Simulation summary

When Hf$_{0.5}$Zr$_{0.5}$O$_{2}$ in the antipolar Pbca structure with a cation-site Ce doping level of 6.25% (clamped to the polar phase's (111) plane at -2% biaxial strain, in its own lowest orientation, one quasi-random Hf15Zr15Ce2O64 cell) is calculated with r2SCAN+rVV10, the effective coordination number of cerium is 6.7, the average first-shell bond length of Ce is 2.246 angstrom, the effective coordination number of hafnium is 6.8, the average first-shell bond length of Hf is 2.124 angstrom, the effective coordination number of zirconium is 6.8 and the average first-shell bond length of Zr is 2.136 angstrom.
When monoclinic P21/c ZrO$_{2}$ doped with 6.25% Ce on the cation sites (clamped to the polar phase's (001) plane at 0% biaxial strain, in its own lowest orientation, one quasi-random Zr30Ce2O64 cell) is calculated with r2SCAN+rVV10, the effective coordination number of cerium is 6.7, the average first-shell bond length of Ce is 2.251 angstrom, the effective coordination number of zirconium is 6.7, the average first-shell bond length of Zr is 2.144 angstrom, the effective coordination number of oxygen is 3.4 and the average first-shell bond length of O is 2.149 angstrom.
When polar orthorhombic (Pca21) HfO2 with Ce on 6.25% of the cation sites ((111) film at -3% biaxial strain, one quasi-random Hf30Ce2O64 cell) is calculated with r2SCAN+rVV10, the effective coordination number of cerium is 6.7, the average first-shell bond length of Ce is 2.242 angstrom, the effective coordination number of hafnium is 6.8, the average first-shell bond length of Hf is 2.111 angstrom, the effective coordination number of oxygen is 3.4 and the average first-shell bond length of O is 2.116 angstrom.